Computed values

r²SCAN run on intermetallic Co3AgCu3 [R3m], (11-20) face, thickness t = 6.4 Å finished: average nearest-neighbor distance = 2.423 Å, slab thickness between the outermost nuclei = 5.976 Å, minimum interatomic distance = 2.282 Å
LDA run on lanthanum nickel copper silicide LaNiCuSi2 [P4/nmm], (100) face, thickness t = 6.1 Å (remark: doubtful: it includes the strain energy of another functional's geometry) finished: E_surf = 1.73 J/m2
rSCAN run on calcium cadmium oxide Ca2CdO3 [P-3m1], (10-10) face, thickness t = 8.8 Å finished: E_vac − E_CBM = 2.48 eV
r²SCAN run on barium selenide Ba2Se3 [Cmc2_1] finished: calculated widest band gap in the vicinity of the Fermi level = 1.710 eV, calculated occupied-unoccupied gap = 1.710 eV
r²SCAN run on intermetallic CaMg3 [P6_3/mmc], (10-11) face, thickness t = 7.9 Å finished: electron work function = 3.48 eV
r²SCAN run on Cu2ZnGeTe4 [I-42m], Pb substituting for Cu, 1 in 8 finished: cell length a = 6.124 Å, c-axis lattice parameter = 12.20 Å, doped-site bond distance d_avg, averaged over the 4 nearest neighbours = 3.033 Å, ΔV_atom/V_atom = 5.045 %
SG4 run on CsRb3Sc4S8 [R3m] (remark: doubtful: it includes the strain energy of another functional's geometry) finished: alloy formation enthalpy from the R3m parent compounds CsScS2 and RbScS2 = 3.351 meV atom⁻¹
GGA-PBEsol run on TiSi (titanium monosilicide) [Cmmm], (010) face, thickness t = 10.3 Å finished: E_surf = 1.40 J/m2
GGA-PBEsol run on K3NbO2Se2 [Fmm2] finished: harmonic average of the effective mass of holes over crystal directions = 1.626 m_0, arithmetic mean of the Voigt and Reuss shear moduli = 8.29 GPa, E_Hill = 20.99 GPa, highest Gamma-point phonon wavenumber of the calculated cell = 829.6 cm^-1, polycrystalline Poisson's ratio ν (Hill average) = 0.265, speed of sound (longitudinal, polycrystalline) = 3.018 km s⁻¹
r²SCAN run on Pd5AuIn2 [I4/mmm], neutral Pd vacancy (next to 2 Au, 4 In and 6 Pd), 32-atom cell finished: average outward displacement of the defect's nearest neighbors = -0.035 Å, displacement d_max of the most displaced host atom = 0.060 Å
GGA-PBEsol run on intermetallic V3Co2Ga2 [R-3m], Mo(V) (next to 4 Co, 6 Ga and 4 V), site fraction 1/12 finished: density of states N(E) averaged over approximately EF ± 0.4 eV = 0.996 states/eV per atom, spin polarisation near the Fermi level = 12.61 %, total spin moment ms of the cell = 7.313 μ_B, largest on-site spin moment = 0.696 μ_B
r²SCAN run on Al3N2P [I-4m2], V(P)[0], 54-atom supercell, elemental reference states finished: formation energy = 1.14 eV
GGA-PBEsol run on Ti2FeIr [P4/mmm], (110) surface, 4.2 Å film finished: E_surf = 2.32 J/m2
revTPSS run on Ge3SeTe2 [P3m1] finished: calculated widest band gap in the vicinity of the Fermi level = 0.441 eV, calculated occupied-unoccupied gap = 0.441 eV
PET-OMAD-S (machine-learned potential) run on intermetallic Nb2WMo4 [Fmm2] finished: arithmetic mean of the Voigt and Reuss shear moduli = 78.81 GPa, E_Hill = 212.2 GPa, polycrystalline Poisson's ratio ν (Hill average) = 0.346, speed of sound (longitudinal, polycrystalline) = 5.466 km s⁻¹, polycrystalline transverse sound velocity = 2.651 km s⁻¹, Debye temperature from elastic wave velocities = 352.4 K
LAK run on Al2Si2O7 [P21/c], (010) surface, 14.0 Å film finished: E_vac − E_CBM = 3.22 eV
r2SCAN+rVV10 run on molybdenum zinc indium fluoride MoZnInF6 [P312], (11-20) face, thickness t = 5.5 Å (remark: doubtful: it includes the strain energy of another functional's geometry) finished: E_surf = 0.59 J/m2
GGA-PBEsol run on Ca2LaAl9 [R-3m], Sr substituting for La, 1 in 4 finished: substitution energy = 0.81 eV
HSE run on sodium thorium fluoride Na2ThF6 [P-31m], (11-20) face, thickness t = 5.6 Å finished: calculated energy gap = 8.03 eV
HSE run on alpha-AgVO3 [C2/c], (001) surface, 10.6 Å film finished: VBM depth below vacuum = 7.85 eV
r²SCAN run on intermetallic Fe5Pt5Pd2 [C2/m], (100) face, thickness t = 12.1 Å finished: electron work function = 4.67 eV
HSE run on rubidium potassium silver antimonide Rb3KAg2Sb2 [Pm] finished: calculated widest band gap in the vicinity of the Fermi level = 1.690 eV, calculated occupied-unoccupied gap = 1.690 eV
rMS-RPBEl run on YPd5Si [P4/mmm], Ni substituting for Pd (12-fold site), 1 in 20 (remark: doubtful: it includes the strain energy of another functional's geometry) finished: substitution energy = 1.13 eV
optB86b-vdW run on intermetallic MgSc2Pd3 [P4/mmm], V(Pd)[0] (next to 6 Pd and 8 Sc), supercell size: 24 atoms finished: density of states N(E) averaged over approximately EF ± 0.4 eV = 0.600 states/eV per atom
r2SCAN+rVV10 run on VNCl4 [P-1] finished: calculated widest band gap in the vicinity of the Fermi level = 1.457 eV, calculated occupied-unoccupied gap = 1.457 eV
HSE run on intermetallic Ta2Ni3Rh [Amm2] finished: density of states N(E) averaged over approximately EF ± 0.4 eV = 0.324 states/eV per atom, highest Gamma-point phonon wavenumber of the calculated cell = 258.7 cm^-1
PBEsol+DMFT run on intermetallic Sc3CoIn2 [P4/mmm], V(Sc)[0] (12-fold site), supercell size: 24 atoms finished: largest local d moment surviving at long times in the paramagnet = 0.626 μ_B, largest unscreened (instantaneous) d-shell local moment = 1.536 μ_B
WC run on intermetallic Ti2Mo3 [C2/m], (100) face, thickness t = 6.3 Å finished: density of states N(E) averaged over approximately EF ± 0.2 eV = 1.298 states/eV per atom
LDA run on Hf2TiSiC4 [P3m1], Ta(Ti), site fraction 1/4 (remark: doubtful: it includes the strain energy of another functional's geometry) finished: substitution energy = 0.13 eV
HSE run on magnesium metasilicate post-perovskite [Cmcm], Sc(Mg), site fraction 1/6 finished: cell length a = 2.689 Å, cell length b = 9.226 Å, c-axis lattice parameter = 6.663 Å, doped-site bond distance d_avg, averaged over the 8 nearest neighbours = 2.247 Å, ΔV_atom/V_atom = 2.199 %
r²SCAN run on molybdenum gallium selenide Mo4GaSe8 [I-4m2], S(Se) (3-fold site), site fraction 1/16 finished: doped-site bond distance d_avg, averaged over the 3 nearest neighbours = 2.337 Å
PET-OMat-S (machine-learned potential) run on TcF2Cl2 [Cmmm], Cl(Tc)[0], 30-atom supercell, elemental reference states (remark: doubtful: it includes the strain energy of another functional's geometry) finished: formation energy = 5.36 eV